| Formula | Symmetry | Case | Method | Remark | Magnetic moment per atom [μB/atom] | experiment |
|---|---|---|---|---|---|---|
| MgMnO3 ilmenite | - | - | r²SCAN | - | 0.00 | - |
| Ni | - | - | GGA-PBE | - | 0.63 | saturation moment per atom = 0.6 μB (bulk) |
| CeAgSn | P63mc | - | r²SCAN | - | 0.35 | - |
| tetragonal FeNi3 | I4/mmm, No. 139 | - | WC | - | 1.15 | FeNi3 (Cu3Au type, Pm-3m): saturation moment per atom = 1.2 μB (0 K, ordered state) |
| orthorhombic FeCoNi2B2 | Fmm2, No. 42 | under uniaxial strain of +2.4% in the [010] direction | RPBE | - | 0.56 | - |
| CrO | P42/mmc | +1.6% biaxial strain in the (001) plane | r²SCAN | - | 0.00 | - |
| VOBrI | - | two-dimensional crystal, at the lattice parameters of NbOBrI | GGA-PBE | - | 0.25 | - |
| tetragonal TiNbO4 | I-4m2, No. 119 | +1.6% (001) biaxial strain, out-of-plane dimension fixed | GGA-PBEsol | - | 0.10 | - |
| β-H2NiO2 | - | - | r2SCAN+rVV10 | - | 0.40 | - |
| monoclinic NiFe | C2/m, No. 12 | -0.75% equibiaxial strain in (001) | DFT-LDA | - | 1.62 | unstrained Fe0.5Ni0.5 (alloy, Fm-3m): saturation moment per atom = 1.56 μB (single crystal, 300 K, disordered, volume magnetization) |
| orthorhombic Fe2IrPt3Ni2 | Pmmm, No. 47 | - | GGA-PBE | - | 1.18 | - |
| monoclinic Na2IrO3 | C2/m, No. 12 | under uniaxial strain of +2.25% in the [100] direction | GGA-PBE | - | 0.17 | - |
| alpha-VSO5 | - | FM | r2SCAN+rVV10 | - | 0.14 | - |
| tetragonal Sr2FeTaO6 | P4/mmm, No. 123 | - | DFT-LDA | - | 0.37 | - |
| monoclinic ordered VTa0.5Nb0.5O4 | C2/m, No. 12 | under uniaxial strain of +3% in the [100] direction | GGA-PBE | - | 0.33 | - |
| orthorhombic K3VB2O6 | Pnnm, No. 58 | - | r²SCAN | - | 0.17 | - |
| monoclinic MgP2TiSe6 | C2, No. 5 | - | rev-vdW-DF2 | not the ground state | 0.10 | - |
| monoclinic Bi2Fe2Co2O9 | P2_1/c, No. 14 | - | r²SCAN | - | 0.00 | - |
| CoNi3Cu8 | Pm-3m | - | GGA-PBE | - | 0.14 | - |
| Cs2RbFe3F9 | R-3m | - | r²SCAN | - | 0.27 | - |
| orthorhombic Cu2CoSnS4 | Fmm2, No. 42 | under uniaxial strain of +3% in the [001] direction | PBE+U | - | 0.00 | - |
| orthorhombic MnCoPtNi | Pmmm, No. 47 | +3% equibiaxial strain in (001) | vdW-DF2 | - | 1.61 | - |
| cubic Na2OsBr6 | Fm-3m, No. 225 | - | HSEsol | - | 0.22 | - |
| rhombohedral BaSrLaRuO6 | R3, No. 146 | -4.5% equibiaxial strain in (0001) | AM05 | - | 0.30 | - |